First-principles data

* CaTiO3 perovskite with 2 H_i and 1 V_Ca per 8 f.u., most favorable arrangement found, P1 symmetry, no external stress: PBEsol (remark: not checked against measurements) lowest optical phonon frequency ω(Γ) for the 41-atom cell with no LO-TO correction 85 1/cm, frequency of the hardest optical Γ mode in the 41-atom cell with no LO-TO correction 3568 1/cm
* perovskite SrTiO3, (001) film at -1% biaxial strain, space group I4cm, pseudocubic axes a ≤ b, single domain at 0 K and fixed strain: r2SCAN+rVV10 with PBEsol's Born charges and ε∞ (remark: this method missed its lab check; functionals disagree on how polar it is; seems to include a switch that may be irreversible; the cell is polar, so this may be a frozen ferroelectric's response; r2SCAN+rVV10 missed a lab check of how strain shifts anatase's soft mode; omits the quantum motion that keeps real SrTiO3 non-polar) through-thickness polarization induced by a 1 MV/cm field (polarity with the stronger response) 41.25 μC/cm2, capacitive energy density at 1 MV/cm (E ⊥ film plane, softer bias direction) 3.48 J/cm³
* a-InGaZnO4 (cooling rate 270 K/ps), O atom (neighbours Ga at 1.85 Å (which has 4 O), In at 2.11 Å (5 O), In at 2.21 Å (6 O); 2.43 Å from the defect) at interstitial H (charge 0; as H on metal; nearest metals Zn at 1.7 Å, In at 2.1 Å, Ga at 2.7 Å, Zn at 2.8 Å and Ga at 3.0 Å): HSE06 on r2SCAN geometries (remark: a learned potential made the glass; the structure isn't a minimum in HSE06; this form is never the stable one in HSE06) site-projected s spin magnetisation (PAW sphere) 0.004 electrons, p-projected spin density integrated over the atomic PAW sphere 0.159 electrons
* amorphous indium gallium zinc oxide with an atomic ratio of In:Ga:Zn = 1:4:1, Ga atom (with a share of the trapped electrons; neighbours O at 1.86, 1.88 and 1.90 Å; nearest metal Ga at 2.52 Å; 1.61 Å from the defect) at an O vacancy (charge 0; the missing O was bonded to 3 Ga; nearest metals Ga at 1.6 Å, Ga at 1.7 Å, Ga at 2.4 Å, Ga at 2.8 Å and Ga at 3.2 Å): LAK on r2SCAN geometries (remark: such values missed their lab check; a learned potential made the glass) C_Q (e²qQ/h) of ⁷¹Ga 15.7 MHz, asymmetry parameter of the nuclear quadrupole interaction 0.37
* cubic In2O3, Mg_{i}: r2SCAN with HSE06 band edges (remark: a further charge may be stable; a lower state may be missing) highest stable charge q 2 e, minimum stable charge q_min 0.00 e
* HCO* dissociation to CH* + O* at the (0001) surface of ruthenium: r2SCAN+rVV10//rev-vdW-DF2 (remark: the same calculation in rev-vdW-DF2 missed its lab check) reaction barrier measured from the adsorbed reactant 0.89 eV
* amorphous indium gallium oxide (2:1 In:Ga) with one O replaced by N, threefold O site in the pristine host, with Ga at 1.81 Å and In at 2.14 and 2.28 Å: DD-PBE0 (remark: a learned potential made the glass; not checked against measurements, and a related check on crystals missed; one site in one model) E_CBM - E(+/-) 0.99 eV, E(+/-) - E_VBM 2.43 eV
* amorphous In-Ga-Zn oxide (In:Ga:Zn = 2:3:1), Ga atom (with a share of the trapped electrons; neighbours O at 1.90, 1.93 and 1.98 Å; nearest metal Ga at 2.40 Å; 2.52 Å from the defect) at interstitial H (charge -1; as a hydroxyl; nearest metals Zn at 2.5 Å, Ga at 2.5 Å, Ga at 2.6 Å, Ga at 2.8 Å and Ga at 3.2 Å): HSE06 on r2SCAN geometries (remark: such values missed their lab check; a learned potential made the glass; metals trap two of the electrons, and in HSE06 such forms are almost never as stable as charge +1) C_Q (e²qQ/h) of ⁷¹Ga 39.2 MHz, asymmetry parameter of the nuclear quadrupole interaction 0.46
* CoSi2 [No. 225], off-center O_Si: PBEsol + defect scattering theory (remark: not checked against measurements) residual resistivity increase per at.% of defects, dilute limit 18.6 μΩ cm per at.%
* Au [No. 225], tensile axis ∥ [110], all other σij = 0: r²SCAN (remark: so low a stress is rough, and there may be a later peak) σ_true (tension, ε = 1%) 0.46 GPa, σ_true (tension, ε = 2.5%) 0.86 GPa, σ_true (tension, ε = 3.1%) 0.93 GPa, σ_true (tension, ε = 3.8%) 0.98 GPa, σ_true (tension, ε = 4.3%) 0.98 GPa, σ_true (tension, ε = 5%) 0.96 GPa
* the gas-phase dissociative electron attachment e⁻ + TaO(OMe)2 → TaO(OMe) + OCH3⁻: ωB97M-V//ωB97X-D3(BJ) (remark: not checked against measurements; spin-contaminated) 0 K thermochemical threshold energy 3.49 eV
* [V(H2O)6]³⁺(aq) + NH3(aq) ⇌ [V(NH3)(H2O)5]³⁺(aq) + H2O: ωB97M-V/C-PCM//B3LYP-D4 with no outer waters (remark: the same calculation in ωB97M-V/SMD missed its lab check) base-10 logarithm of the binding constant K at 25 °C 7.0
* Ruddlesden-Popper Ca2HfO4, (001) film at 0% biaxial strain, space group Pbca: r2SCAN+rVV10 (remark: not checked against measurements) mean bond distance around Ca 2.353 Å, minimum bond length around Ca 2.241 Å, effective CN of Ca atoms 5.1, maximum deviation of calcium from its ideal crystallographic position 0.33 Å, mean bond distance around Hf 2.083 Å, minimum bond length around Hf 2.072 Å
* monoclinic HfO2 [P21/c], Ag on Hf's site, net spin 1 μB at charge -2 and 0 μB at charge -3: r²SCAN (remark: such values missed their lab check) relaxation energy in charge state -2, from the equilibrium geometry of charge state -3 0.96 eV, mean number of phonons emitted (Huang–Rhys factor) on relaxing in charge state -2 from the charge -3 geometry 40, effective phonon frequency ħΩ for charge state -2 in the -2/-3 configuration coordinate diagram 18 meV, relaxation energy in charge state -3, from the equilibrium geometry of charge state -2 1.11 eV, mean number of phonons emitted (Huang–Rhys factor) on relaxing in charge state -3 from the charge -2 geometry 47, effective phonon frequency ħΩ for charge state -3 in the -2/-3 configuration coordinate diagram 19 meV
* isolated Y⁰–Ru⁰ atom pair, lowest electronic state found, relative to the separated-atom limit: scalar-relativistic MP2 (remark: not checked against measurements) pair potential V(r) at r = 0.3 Å 10322.5 eV, pair potential V(r) at r = 0.5 Å 2507.8 eV, pair potential V(r) at r = 0.6 Å 1403.1 eV, pair potential V(r) at r = 0.7 Å 840.4 eV, pair potential V(r) at r = 0.8 Å 510.2 eV, pair potential V(r) at r = 0.9 Å 304.8 eV
* [ZnCl2(H2O)2](aq), singlet, tetrahedral structure: ωB97M-V/SMD//B3LYP-D4 with no outer waters IAO partial charge of Zn 1.47 e, average intrinsic atomic orbital (IAO) charge per Cl ligand -0.81 e, ⟨q_IAO⟩ of the H₂O ligands 0.07 e, IAO charge on the most positive H 0.441 e
* O-substituted wurtzite Al0.83Sc0.17N (anion-site fraction 12.5%) with compensating cation vacancies (cation-site fraction 4.17%), 0 GPa, Al38Sc8N42O6 quasirandom supercell, single configuration: r2SCAN+rVV10 vL along c at constant D 9.48 km/s
* reaction TiBr4* + SiI3* → TiBr3* + SiBrI3* on Si-terminated TiSi(210) (axes b < c < a): rev-vdW-DF2 (remark: this method puts whole depositions too far uphill; an adsorbate has partly split) reaction energy for separately adsorbed reactants and products 0.44 eV
* amorphous Si4O5N2, one H2O molecule, at one cell's bottleneck, in a ring of 8 Si, 4 N and 4 O atoms, centred 1.59 Å from the nearest atom of the undisturbed glass, closest contact H to O 1.38 Å: r2SCAN+rVV10 (remark: not checked against measurements; a learned potential made the glass; for the intact gas, which may also react with the glass) percolation barrier for permeation through the glass, measured from the free gas 0.89 eV, diffusion barrier (highest point on the lowest-barrier path through the glass, relative to the lowest-energy site) 1.70 eV, ZPE-corrected minus uncorrected permeation barrier 0.14 eV
* gas-phase dissociation Ru(allyl)(CO)3 → Ru(allyl)(CO)2 + CO: B2GP-PLYP-D3(BJ)//ωB97X-D3(BJ) (remark: not checked against measurements) BDE(0 K) 1.31 eV
* H-elimination step cyclo[C(CH2CH3)(O)CHCHCHCH]* → cyclo[C(CH2CH3)(O)CHCCHCH]* + H* on an Rh(211) slab: harmonic transition-state theory on RPBE//rev-vdW-DF2 base-10 logarithm of the forward reaction rate constant in s⁻¹ at 200 °C 2.0, base-10 logarithm of the forward reaction rate constant in s⁻¹ at 300 °C 4.0, base-10 logarithm of the forward reaction rate constant in s⁻¹ at 400 °C 5.4, log10 of the reverse rate coefficient in s⁻¹ per surface site at 300 °C, for unit coverages of the reacting species 8.3
* Si-substituted β-Ga2O3 (C2/m, Si on Ga sites, Si/(Si+Ga) = 4.17 at.%, 1.6×10²¹ cm⁻³), ordered array of neutral impurities, 4 nearest-neighbor O, pure host's r2SCAN lattice, local symmetry Cs, spin-orbit coupling neglected: TASK on r2SCAN geometries (remark: not checked against measurements) scattering potential of the dopant for conduction electrons (product of cell volume and r.m.s. matrix element, wave vector change 0.67 Å⁻¹, 1.21 eV from the band edge) 38 eV Å³
* gas-phase reaction Al(N(CH3)2)I2 → AlI2 + N(CH3)2: a collision-limit estimate on PBE0-D3(BJ) with Lindemann falloff (remark: not checked against measurements) common logarithm of an upper bound to k in s⁻¹ at 300 °C, N2 bath gas at 100 Pa -12.3
* freestanding HfO2 membrane with (101) faces and 6 cation layers, derived from the tetragonal P42/nmc polymorph, indexed on a 3.6 × 3.6 × 5.2 Å cell, 1×2 cell, bare, doped with 1 Si for Hf per 89 Å² cell, dopants in the middle layers: one-shot HSE06 on r2SCAN+rVV10 orbitals and geometries (remark: not checked against measurements; the k-mesh can miss a band edge) VBM depth below the mean vacuum level of the two faces 7.91 eV, mean electron affinity of the two faces 1.84 eV, calculated energy gap (counting any surface states) 6.07 eV
* amorphous indium gallium zinc oxide with an atomic ratio of In:Ga:Zn = 4:1:1, O atom (bonded to 3 In and 1 Zn at 2.10 to 2.25 Å), defect-free quenched configuration #4: r2SCAN with semicore states (remark: such values missed their lab check; a learned potential made the glass) NQCC C_Q for ¹⁷O 2.61 MHz
* amorphous indium gallium zinc oxide with an atomic ratio of In:Ga:Zn = 4:2:3, O atom (bonded to 2 In and 1 Ga; 2.67 Å from the defect) at interstitial H (charge -1; as H on metal; nearest metals Ga at 1.6 Å, Zn at 2.0 Å, In at 2.7 Å, Zn at 3.0 Å and Zn at 3.3 Å): LAK on r2SCAN geometries (remark: such values missed their lab check; a learned potential made the glass; usually not the lowest form at this charge) NQCC C_Q for ¹⁷O 4.87 MHz
* the reaction Al(C2H5)3* → Al(C2H5)2* + C2H5* on Al-terminated θ-CuAl2(001) precovered with 1.1 acac per nm², 1.83 nm² cell, acac: acetylacetonate: harmonic transition-state theory on RPBE//rev-vdW-DF2 (remark: the surface itself rearranges; it may split as it lands; may be too fast, as any rise to the separated fragments isn't counted) base-10 logarithm of the forward reaction rate constant in s⁻¹ at 200 °C 10.1, base-10 logarithm of the forward reaction rate constant in s⁻¹ at 300 °C 10.6, base-10 logarithm of the forward reaction rate constant in s⁻¹ at 400 °C 11.0
* a 5-layer stack of BN in Ab Ca Ac Cb Bc stacking, sites lettered from the bottom, anions in capitals: rev-vdW-DF2 (remark: not checked against measurements) vdW gap d_vdW between layers 1 and 2 from the bottom (atomic plane to atomic plane) 3.269 Å, vdW gap d_vdW between layers 2 and 3 from the bottom (atomic plane to atomic plane) 3.271 Å, vdW gap d_vdW between layers 3 and 4 from the bottom (atomic plane to atomic plane) 3.259 Å, vdW gap d_vdW between layers 4 and 5 from the bottom (atomic plane to atomic plane) 3.288 Å
* monoclinic Ga2O3, N_{i}, M_tot = 1 μ_B at q = +4, M_tot = 0 μ_B at q = +3: HISS + one-dimensional multiphonon theory with HSE06 coupling (remark: the same atoms are lower as another defect; other routes probably dominate; such values missed their lab check badly, and real capture can be far faster) direct MPE electron capture cross section at room temperature (initial charge +4) 5.9e-20 cm²
* phosphosilicate glass (P/Si molar ratio 0.125, simulated as Si32P4O74), reaction P-O + H2 → P-H + H-O of one molecule with one P-O bond, a single typical 1.59 Å bond between the attacked P (bound to 4 O) and the leaving O (bound to 2 P, bond angle 133°): r2SCAN+rVV10 (remark: this method missed its lab check on reaction energies; the glass is a bond-switching model) energy of the product minus that of the free molecule plus the empty glass 0.60 eV
* Si DB with N_2O backbonding near the Si2N2O/Si(001) interface, 3.4 Å into the amorphous Si2N2O from interface 2, total charge 0, reaction: Si-H + H2O → Si-OH + H2: RPBE (remark: one path at one site in one model; not checked against measurements) activation energy of the forward reaction 1.77 eV, activation energy for the reverse reaction, Ea,r 2.15 eV, energy of reaction (final minus initial state) -0.38 eV
* bare W(110), reaction Hf(NMe2)4 → C8H23HfN4* + H* (by C-H scission; Hf(NMe2)4 = tetrakis(dimethylamido)hafnium) at a full inhibitor layer of trimethoxy(propyl)silane (bound by Si(nPr)(OMe)3 → SiC5H13O2* + CH2O* + ½ H2; 2.0 per nm²), less one molecule per cell,, 1.48 nm² cell, gas at 10 Pa: transition-state theory on optB88-vdW//r2SCAN+rVV10 (remark: not checked against measurements; the reference layer relaxed to a lower form; with estimated vibrations) log10(r_net / s⁻¹) per site at 150 °C, competing reactions neglected 4.1, log10(r_net / s⁻¹) per site at 250 °C, competing reactions neglected 4.1, log10(r_net / s⁻¹) per site at 350 °C, competing reactions neglected 4.0